DFT results

r²SCAN + SOC + Boltzmann transport with a constant relaxation time run on CaHgPb in P63/mmc, r²SCAN geometry (remark: the same calculation in r2SCAN missed its lab check on Hall coefficients for a constant mean free path) finished: ordinary weak-field Hall coefficient at 295 K (negative if electron-like) (field along a) = -6.93 ×10⁻¹⁰ m³/C, ordinary weak-field Hall coefficient at 295 K (negative if electron-like) (field along c) = -10.7 ×10⁻¹⁰ m³/C, ordinary weak-field Hall coefficient at 295 K (negative if electron-like) (averaged over directions) = -8.19 ×10⁻¹⁰ m³/C
PBEsol + Boltzmann transport with a constant mean free path run on hcp elemental sodium, r²SCAN geometry (remark: the same calculation in r2SCAN missed its lab check) finished: ordinary weak-field Hall coefficient at 295 K (negative if electron-like) (field along a) = -2.35 ×10⁻¹⁰ m³/C, ordinary weak-field Hall coefficient at 295 K (negative if electron-like) (field along c) = -2.35 ×10⁻¹⁰ m³/C, ordinary weak-field Hall coefficient at 295 K (negative if electron-like) (averaged over directions) = -2.35 ×10⁻¹⁰ m³/C
r²SCAN + SOC + Boltzmann transport with a constant relaxation time run on PdPb2 in I4/mcm, r²SCAN geometry (remark: the same calculation in r2SCAN missed its lab check on Hall coefficients for a constant mean free path; a component's sign depends on the scattering that is assumed) finished: ordinary weak-field Hall coefficient at 295 K (negative if electron-like) (field along a) = 0.617 ×10⁻¹⁰ m³/C, ordinary weak-field Hall coefficient at 295 K (negative if electron-like) (field along c) = -2.57 ×10⁻¹⁰ m³/C, ordinary weak-field Hall coefficient at 295 K (negative if electron-like) (averaged over directions) = -0.445 ×10⁻¹⁰ m³/C
r²SCAN + SOC + Boltzmann transport with a constant mean free path run on Al2Y in Fd-3m, r2SCAN structure (remark: the same calculation in r2SCAN missed its lab check) finished: ordinary weak-field Hall coefficient at 295 K (negative if electron-like) = 2.21 ×10⁻¹⁰ m³/C
PBEsol + Boltzmann transport with a constant mean free path run on CaRh6As4 in P-6m2, r²SCAN geometry (remark: the same calculation in r2SCAN missed its lab check) finished: ordinary weak-field Hall coefficient at 295 K (negative if electron-like) (field along a) = -1.22 ×10⁻¹⁰ m³/C, ordinary weak-field Hall coefficient at 295 K (negative if electron-like) (field along c) = 1.78 ×10⁻¹⁰ m³/C, ordinary weak-field Hall coefficient at 295 K (negative if electron-like) (averaged over directions) = -0.221 ×10⁻¹⁰ m³/C
HSE06 + Boltzmann transport with a constant mean free path run on PdBi in Cmc21, DFT-r2SCAN optimised structure, b_0 < a_0 < c_0 (remark: the same calculation in r2SCAN missed its lab check) finished: ordinary weak-field Hall coefficient at 295 K (negative if electron-like) (field along a) = 0.258 ×10⁻¹⁰ m³/C, ordinary weak-field Hall coefficient at 295 K (negative if electron-like) (field along b) = 2.06 ×10⁻¹⁰ m³/C, ordinary weak-field Hall coefficient at 295 K (negative if electron-like) (field along c) = 1.10 ×10⁻¹⁰ m³/C, ordinary weak-field Hall coefficient at 295 K (negative if electron-like) (averaged over directions) = 1.14 ×10⁻¹⁰ m³/C
r²SCAN + SOC + Boltzmann transport with a constant relaxation time run on Heusler Pd2HfAl in Fm-3m, r2SCAN structure (remark: the same calculation in r2SCAN missed its lab check on Hall coefficients for a constant mean free path; the lattice has imaginary phonons at 295 K in one or more functionals) finished: ordinary weak-field Hall coefficient at 295 K (negative if electron-like) = 0.000 ×10⁻¹⁰ m³/C
LAK + Boltzmann transport with a constant mean free path run on YGa2 in P6/mmm, r2SCAN structure (remark: the same calculation in r2SCAN missed its lab check; the lattice has imaginary phonons at 295 K in one or more functionals) finished: ordinary weak-field Hall coefficient at 295 K (negative if electron-like) (field along a) = 0.644 ×10⁻¹⁰ m³/C, ordinary weak-field Hall coefficient at 295 K (negative if electron-like) (field along c) = 1.63 ×10⁻¹⁰ m³/C, ordinary weak-field Hall coefficient at 295 K (negative if electron-like) (averaged over directions) = 0.971 ×10⁻¹⁰ m³/C
LAK + Boltzmann transport with a constant relaxation time run on Ca6Ag16N in Im-3m, r2SCAN structure (remark: the same calculation in r2SCAN missed its lab check on Hall coefficients for a constant mean free path; the mean Hall coefficient's sign depends on the scattering that is assumed) finished: ordinary weak-field Hall coefficient at 295 K (negative if electron-like) = -0.063 ×10⁻¹⁰ m³/C
PBEsol + Boltzmann transport with a constant relaxation time run on HfRhSn in P-62m, r²SCAN geometry (remark: the same calculation in r2SCAN missed its lab check on Hall coefficients for a constant mean free path; so anisotropic that a polycrystal's value can lie far from the mean; numerically unsure, as it hardly conducts in one direction) finished: ordinary weak-field Hall coefficient at 295 K (negative if electron-like) (field along a) = 5.53 ×10⁻¹⁰ m³/C, ordinary weak-field Hall coefficient at 295 K (negative if electron-like) (field along c) = -32.6 ×10⁻¹⁰ m³/C, ordinary weak-field Hall coefficient at 295 K (negative if electron-like) (averaged over directions) = -7.17 ×10⁻¹⁰ m³/C
LAK + Boltzmann transport with a constant mean free path run on La2Al3Ge4 in Cmce, r2SCAN structure, axes a < c < b (remark: the same calculation in r2SCAN missed its lab check; the mean Hall coefficient's sign depends on the scattering that is assumed; so anisotropic that a polycrystal's value can lie far from the mean) finished: ordinary weak-field Hall coefficient at 295 K (negative if electron-like) (field along a) = -6.48 ×10⁻¹⁰ m³/C, ordinary weak-field Hall coefficient at 295 K (negative if electron-like) (field along b) = 4.03 ×10⁻¹⁰ m³/C, ordinary weak-field Hall coefficient at 295 K (negative if electron-like) (field along c) = -4.69 ×10⁻¹⁰ m³/C, ordinary weak-field Hall coefficient at 295 K (negative if electron-like) (averaged over directions) = -2.38 ×10⁻¹⁰ m³/C
HSE06 + Boltzmann transport with a constant relaxation time run on phi-AgIn2 in I4/mcm, r2SCAN structure (remark: the same calculation in r2SCAN missed its lab check on Hall coefficients for a constant mean free path; the mean Hall coefficient's sign depends on the scattering that is assumed) finished: ordinary weak-field Hall coefficient at 295 K (negative if electron-like) (field along a) = -0.331 ×10⁻¹⁰ m³/C, ordinary weak-field Hall coefficient at 295 K (negative if electron-like) (field along c) = -1.10 ×10⁻¹⁰ m³/C, ordinary weak-field Hall coefficient at 295 K (negative if electron-like) (averaged over directions) = -0.587 ×10⁻¹⁰ m³/C
r²SCAN + Boltzmann transport with a constant relaxation time run on Mg2Ir5AlB2 in P4/mbm, r2SCAN structure (remark: this method missed its lab check on Hall coefficients for a constant mean free path; a component's sign depends on the scattering that is assumed; so anisotropic that a polycrystal's value can lie far from the mean) finished: ordinary weak-field Hall coefficient at 295 K (negative if electron-like) (field along a) = 2.14 ×10⁻¹⁰ m³/C, ordinary weak-field Hall coefficient at 295 K (negative if electron-like) (field along c) = 0.148 ×10⁻¹⁰ m³/C, ordinary weak-field Hall coefficient at 295 K (negative if electron-like) (averaged over directions) = 1.48 ×10⁻¹⁰ m³/C
HSE06 + Boltzmann transport with a constant relaxation time run on LiPtAl2 in Fm-3m, r²SCAN geometry (remark: the same calculation in r2SCAN missed its lab check on Hall coefficients for a constant mean free path) finished: ordinary weak-field Hall coefficient at 295 K (negative if electron-like) = 1.76 ×10⁻¹⁰ m³/C
r²SCAN + SOC + Boltzmann transport with a constant relaxation time run on La2MgCu2 in P4/mbm, r²SCAN geometry (remark: the same calculation in r2SCAN missed its lab check on Hall coefficients for a constant mean free path) finished: ordinary weak-field Hall coefficient at 295 K (negative if electron-like) (field along a) = -4.59 ×10⁻¹⁰ m³/C, ordinary weak-field Hall coefficient at 295 K (negative if electron-like) (field along c) = -3.74 ×10⁻¹⁰ m³/C, ordinary weak-field Hall coefficient at 295 K (negative if electron-like) (averaged over directions) = -4.31 ×10⁻¹⁰ m³/C
HSE06 + Boltzmann transport with a constant relaxation time run on BaIrIn2 in Cmcm, r2SCAN cell and atomic positions, with b > c > a (remark: the same calculation in r2SCAN missed its lab check on Hall coefficients for a constant mean free path; a component's sign depends on the scattering that is assumed; so anisotropic that a polycrystal's value can lie far from the mean) finished: ordinary weak-field Hall coefficient at 295 K (negative if electron-like) (field along a) = 1.02 ×10⁻¹⁰ m³/C, ordinary weak-field Hall coefficient at 295 K (negative if electron-like) (field along b) = 4.30 ×10⁻¹⁰ m³/C, ordinary weak-field Hall coefficient at 295 K (negative if electron-like) (field along c) = 3.42 ×10⁻¹⁰ m³/C, ordinary weak-field Hall coefficient at 295 K (negative if electron-like) (averaged over directions) = 2.92 ×10⁻¹⁰ m³/C